HSE06 gives a Si dangling bond (backed by three O) with added NH2 near the interface of SiO2 on the polar faces of 4H-SiC (4.6 Å into the a-SiO2 from interface 1, (0001) Si face of 4H-SiC in contact with SiO2) (remark: one site in one model; shallow levels aren't counted; a lower structure may be missing) a stable charge state across the 4H-SiC band gap of 0.00 e.